{"compound": "low-density amorphous structure of InGaZnO4 at 5.53 grams per cubic centimetre", "system": "O atom (bonded to 1 Ga and 3 Zn; 3.13 Å from the defect) at interstitial H (charge -1; as a hydroxyl; nearest metals Ga at 2.2 Å, Zn at 2.4 Å, In at 2.7 Å, Ga at 2.8 Å and Zn at 2.9 Å)", "method": "HSE06 on r2SCAN geometries", "remark": "such values missed their lab check; a learned potential made the glass; metals trap two of the electrons, and in HSE06 such forms are almost never as stable as charge +1; includes a lasting rearrangement of the glass; the sign means little, as η is near 1", "quadrupole coupling C_Q of ¹⁷O [MHz]": -2.86}